Calculated properties

Calculations on a Zn atom (bonded to 4 O; 3.85 Å from the defect) at an O vacancy holding two H (charge 0; as two H on metals; the missing O was bonded to 3 In and 1 Zn; nearest metals Zn at 1.9 Å, In at 2.1 Å, In at 2.2 Å, In at 2.8 Å and In at 3.0 Å) in amorphous In-Zn-O with In:Zn = 1:1 with LAK on r2SCAN geometries (remark: such values missed their lab check; a learned potential made the glass; the sign means little, as η is near 1) yield a C_Q (e²qQ/h) of ⁶⁷Zn of -17.5 MHz.
Calculations on S in an interstitial position (S$_{\mathrm{i}}$) in Ni [Fm$\bar{3}$m, No. 225] (ferromagnetic, under 1 bar of S2, if no compound forms) with r2SCAN on rescaled RPBE geometries (remark: not checked against measurements; this functional tends to overestimate metals' moments) yield a base-10 logarithm of the solid solubility of sulfur at 100 °C in atoms per matrix atom of -31.2, a base-10 logarithm of the solid solubility of sulfur at 400 °C in atoms per matrix atom of -19.7 and a base-10 logarithm of the solid solubility of sulfur at 800 °C in atoms per matrix atom of -14.2.
With DFT-PBEsol, we obtain for the band of the rock of CH3 bonded to Al (5 modes per cell) at the reacting site after the step O-SiMe3* + Al2Me6 → O-Al2Me5* + SiMe4 (earlier: SiMe3(NMe2) binds at O-H and loses NMe2 as HNMe2) on α-cristobalite SiO2(101) with 4.9 single silanols per nm² (1.6 nm² cell) (remark: such values missed their lab check in r2SCAN+rVV10; the product may have lower forms; less sure, as it couples to atoms that were held) an intensity-weighted average harmonic wavenumber of 606 1/cm.
With PBEsol ΔSCF on r2SCAN+rVV10 geometries, we obtain for a Cl atom (in C2H6AlCl; bonded to Al, and to Si of the surface) of reacted AlMe2Cl (turned into C2H6AlClF (with F from the slab, on Si)) on Si(111), with one F on each top Si atom (coverage 0.87 per nm²) (remark: not checked against measurements; an idealized termination; other products may be lower) a gas-phase-referenced Cl 2p3/2 CLS (Me2AlCl, Cl bonded to Al) of 0.54 eV.
Calculations on a Zn atom (neighbours O at 1.94, 1.95 and 1.99 Å; H at 1.63 Å; nearest metal Zn at 3.00 Å; 1.64 Å from the defect) at an O vacancy holding two H (charge 0; as two H on metals; the missing O was bonded to 4 Zn; nearest metals Zn at 1.9 Å, Zn at 1.9 Å, Zn at 2.3 Å, Zn at 2.4 Å and Zn at 3.1 Å) in amorphous In-Zn-O with In:Zn = 1:5 with HSE06 on r2SCAN geometries (remark: such values missed their lab check; a learned potential made the glass) yield a C_Q (e²qQ/h) of ⁶⁷Zn of 16.3 MHz and a η$_Q$ of 0.15.
Calculations on dissolved Sb in ZrC [Fm-3m] (rich limits set by the pure elements or spontaneous vacancies, ignoring other compounds) with RPBE on r2SCAN geometries (remark: the same calculation in r2SCAN missed its lab check) yield a Zr-rich equilibrium activation enthalpy of diffusion via V_C, with its most stable site as the zero of energy of 2.93 eV and an equilibrium activation energy for diffusion by the C vacancy mechanism, relative to its most stable site (C-rich limit) of 4.30 eV.
With DFT-r2SCAN, we obtain for the Al-Mg pair (Al$_{\mathrm{Ga}}$–Mg$_{\mathrm{Ga}}$) in β-Ga$_2$O$_3$ (in its lowest form at each charge) (remark: not checked against measurements) a relaxation volume (charge state -1, electron reservoir at the VBM) of -0.2 Å^3, a relaxation volume for q = -1, E$_F$ at the CBM of -7.5 Å^3, a strain derivative of the defect formation energy, dE_f/dε, for biaxial tension in the (001) plane, q = -1, E$_F$ at the VBM of -3 meV/% and a strain derivative of the defect formation energy under uniaxial tension along [100], charge state -1, Fermi level at the VBM of -5 meV/%.
With r2SCAN with a full core hole, we obtain for an O atom (neighbours Ga at 1.91 Å (which has 4 O), Ga at 1.94 Å (4 O), Zn at 1.95 Å (4 O)) in amorphous In-Ga-Zn oxide (In:Ga:Zn = 1:1:2) (defect-free, quenched sample 6, 1 eV broadening, energy scale calibrated to ZnO's measured peak) (remark: not checked against measurements; a learned potential made the glass) an O K-edge absorption intensity at the top of peak 1 of 4 (as a cross section) of 1.27 Mb, an O K-edge absorption cross section at the 2nd of 4 peaks of 0.94 Mb, an O K-edge XANES intensity at the top of peak 3 of 4 (as a cross section) of 0.72 Mb and an O K-edge absorption cross section at the 4th of 4 peaks of 0.47 Mb.
Calculations on CH3OH adsorbed on Si/Ti-terminated Ti5Si3(0001) with RPBE//rev-vdW-DF2 (remark: the same calculation in rev-vdW-DF2 missed its lab check; the program warned about an electronic state) yield a surface binding energy of the adsorbate, E$_b$ (negative if bound) of -0.51 eV and a formation energy referenced to gas-phase CH$_4$, H$_2$O and H$_2$ of 0.77 eV.
Calculations on N diffusion along the Σ11 (332)[1-10] symmetric tilt grain boundary in bcc Ta with DFT-r2SCAN (remark: this method missed its lab check) yield an energy of N in the substitutional position above its ground-state configuration there of 2.14 eV and a ΔE(N_i) relative to the most stable N state there of 0.00 eV.
With HSE06 ΔSCF on r2SCAN+rVV10 geometries, we obtain for an N atom (bonded to 3 H, and to Zr of the surface; donating an H bond to O) of intact adsorbed NH3 on OH-terminated m-ZrO$_2$($\bar{1}$11) (4.5 bridging OH nm⁻²) (coverage 0.75 per nm²) (remark: its lab check passed, but had no case like this; a bond of the surface opens) a N 1s binding energy (referenced to the vacuum level of the adsorbate-free surface, calibrated to one measured line) of 404.40 eV.
With LAK on r2SCAN geometries, we obtain for GaAlAs2 (P-4m2) with Mg on 6.25% of the Al sites (6.8×10²⁰ cm⁻³) (ordered alloy, periodic array of neutral dopants, at the undoped r2SCAN lattice, no spin-orbit coupling) (remark: the same calculation in HSE06 missed its lab check) an optical (conductivity) effective mass of holes in the c direction (undoped host, RBA, same carrier density) of 0.498 m₀ and an optical (conductivity) effective mass of holes normal to the c axis (undoped host, RBA, same carrier density) of 0.499 m₀.